First-principles data

Q: What does r²SCAN+rVV10 give for a phosphorus interstitial defect (P_i) in AgCu2SbTe4 [I-42m]?
A: The volume that one added P atom takes up is 14.5 Å³ and the change of the cell's net moment with one P atom added is 0.00 μB.

Q: What does r²SCAN+rVV10 give for β-GeS2 [P21/c]?
A: The density is 2.93 g/cm³, the energy above competing phases is 8 meV/atom and the cohesive energy is 3.80 eV/atom.
When GeS2 (P21/c) is measured, the density is 2.935 g/cm³ (α (high-temperature form)). When GeS2 (phase not stated) is measured, the cohesive energy is 3.63 eV per atom (heats of formation).

Q: What does r²SCAN give for ErZr2Sn [Cmcm]?
A: The energy of formation is -0.5 eV per atom.

Q: What does r²SCAN give for the (001) surface of La2SnO [P4/nmm]?
A: The surface energy is 0.5 J/m².

Task: estimate the r²SCAN result for Ba2HfO4 [I4/mmm] (no spin).
Answer: density 7.34 g/cm³ and cohesive energy 6.54 eV/atom

Q: What does r²SCAN give for CaMgPd intermetallic [Pnma]?
A: The energy of formation is -0.6 eV per atom.

Task: estimate the r²SCAN+rVV10 result for the (30-31) surface plane of Hf3Sn intermetallic [P63/mmc].
Answer: work function 4.1 eV

Q: What does r²SCANh give for CuSbSe [Pnma]?
A: The net moment is 0.0 μB per atom.

Q: What does the study of adsorption in HSE06 (starting from r²SCAN's structures) give for the (111) surface plane of TiWB (titanium tungsten boride) [Cmcm]?
A: The adsorption energy of CO by HSE06 is -2.707 eV.

Task: estimate the r²SCAN+rVV10 result for Zr3InN (zirconium indium nitride) [Pm-3m].
Answer: density 7.35 g/cm³, energy above competing phases 98 meV/atom, cohesive energy 6.08 eV/atom and states at Fermi level 0.80 per eV per atom

Q: What does r²SCAN give for Fe2Co3 intermetallic [I4/mmm]?
A: The largest atomic moment is 3.04 μB, the magnetisation is 2.34 T, the size of the spin polarisation at Fermi level is 38 % and the lead of parallel spins over the best other order is 136 meV per magnetic atom.

Task: estimate the r²SCAN result for Mg3TiO4 [Pm-3m].
Answer: largest atomic moment 1.18 μB, magnetisation 0.00 T, size of the spin polarisation at Fermi level 0.00 % and lead of parallel spins over the best other order -44 meV per magnetic atom

Q: What does r²SCAN give for FeGe (iron germanide) [Pnma]?
A: The net moment is 1.0 μB per atom.
Experiment gives FeGe (B20, P213) a saturation moment per atom of 0.5 μB (bulk, field-saturated helimagnet).

Task: estimate the an optimally tuned hybrid (PBE-based) result for Y2Ti3O9 [Pnma].
Answer: tuned share of exact exchange at short range 22.4 % and spread of the Wannier function that it's tuned on 1.13 Å²

Q: What does GGA-PBEsol give for YTi7Nb8C16 (yttrium titanium niobium carbide) [P-1]?
A: The energy of formation is -0.7 eV per atom.

Task: estimate the r²SCAN result for Mn4Fe8Ge3Si [C2/m].
Answer: shear modulus 105 GPa and Young's modulus 256 GPa

Q: What does r²SCAN with the RPA's correction give for a neutral vacancy on the nitrogen sublattice (V_N) in HfZr4N5 (hafnium zirconium nitride) [I4/m]?
A: The energy of a vacancy of N with the RPA's correction is 3.33 eV.

Q: What does r²SCAN+U give for RbCuO2 (rubidium copper oxide) [Cmcm]?
A: The shear modulus is 16 GPa and the Young's modulus is 42 GPa.

Q: What does HSE give for Cd5TeS4 [I-4]?
A: The calculated least direct gap is 1.87 eV and the calculated band gap with spin-orbit coupling is 1.76 eV.
In the lab, CdS0.8Te0.2 (alloy, wurtzite, P63mc) shows an optical gap of 2.0 eV (film, direct allowed transition, optical transmission).

Task: estimate the r²SCAN result for AgZn2AlO4 (silver zinc aluminum oxide) [I-42m].
Answer: shear modulus 33 GPa and Young's modulus 92 GPa

Q: What does r²SCAN give for the (001) surface plane of Bi7Ta3O18 (bismuth tantalum oxide) [P1]?
A: The surface energy is 0.6 J/m².

Task: estimate the r²SCAN+U result for Co7SnB16O32 [C2].
Answer: energy of formation -2.2 eV per atom

Task: estimate the HSE result for Cd4ZnTe5 (cadmium zinc telluride) [I-4m2].
Answer: calculated band gap 1.6 eV
Experiment gives Cd0.8Zn0.2Te (alloy, F-43m) an optical gap of 1.57 eV (300 K, transmission cut-on energy, optical transmission).

Q: What does r²SCAN give for CeMnSi [P4/nmm]?
A: The volume is 21 Å³ per atom.